Calculated properties

With DFT (PBEsol), we obtain for Nb2Zr2CN (P4mm) an elastic constant C33 of 301.1 GPa, an elastic constant C44 of 62.17 GPa, a Drude plasma energy (mean over directions) of 4.313 eV, a Drude plasma energy (in the basal plane) of 4.997 eV, a Drude plasma energy (along c) of 2.424 eV and a resistivity times mean free path, ρλ (mean over directions) of 11.63 10⁻¹⁶ Ω m².
With DFT (PBEsol), we obtain for Ga3Pt2 (P-3m1) an elastic constant C33 of 234.4 GPa, an elastic constant C44 of 49.17 GPa, a Poisson's ratio (Hill average) of 0.366, a longitudinal speed of sound in a polycrystal of 4.170 km/s, a transverse speed of sound in a polycrystal of 1.915 km/s and an elastic Debye temperature of 253.5 K.
Calculations on ordered Ge0.5Si0.5C (P-4m2) with DFT (PBEsol) yield an elastic constant C33 of 351.3 GPa, an elastic constant C44 of 213.3 GPa, a Poisson's ratio (Hill average) of 0.178, a Vickers hardness (empirical estimate) of 25.27 GPa, a longitudinal speed of sound in a polycrystal of 9.562 km/s and a transverse speed of sound in a polycrystal of 5.984 km/s.
With DFT (PBEsol), we obtain for delafossite InCuO2 (at 3 GPa) an elastic constant C33 of 370.5 GPa, an elastic constant C44 of 15.21 GPa, a Poisson's ratio (Hill average) of 0.390, a longitudinal speed of sound in a polycrystal of 5.489 km/s, a transverse speed of sound in a polycrystal of 2.335 km/s and an elastic Debye temperature of 332.1 K.